Computed values

tin niobium oxide (Sn2Nb2O5) (P21/c, monoclinic)
functional: r2SCAN+rVV10
volume per atom: 15 Å^3/atom

Ga1 Hf1 O6 Sb1 (Pc, monoclinic)
functional: r2SCAN+rVV10
density: 7.83 g/cc
E_hull (compound itself excluded from the hull): 28 meV/atom
atomisation energy per atom: 5.80 eV/atom

PdScAlTe5 (P4/nmm)
functional: r2SCAN+rVV10
E_f: -0.5 eV/atom

K1 Ni1 O7 P2 (P21/c, monoclinic)
functional: r2SCAN meta-GGA
bulk elastic modulus: 64 GPa